First-principles data

## near-interface O vacancy in SiO<sub>2</sub>/Si(001), within a-SiO<sub>2</sub>, 3.1 Å beyond interface 2, first shell of 2 Si
DFT (r2SCAN) results
remark: one site in one model; one charge is only metastable; the carrier is trapped on other atoms nearby; its rebonding leaves an atom further out short of a bond; the defect moves or rebonds away from this site; not converged with the cell's size; the same calculation in HSE06 missed its lab check
+2/+1 trap level above the silicon valence band edge: -0.57 eV